Crystal & Space group & Functional & Calculated direct band gap [eV] \\
\hline
HgHfF$_6$ & R$\bar{3}$ & DD-r2SCANH & 9.892 \\
GaAl$_3$SbAs$_3$ & R3m & TPSS & 0.853 \\
HfZrPtSe6 & P3m1 & HSEsol & 1.384 \\
CdPb$_3$S$_2$Se$_2$ & Pmm2 & DFT-HSE06 & 0.668 \\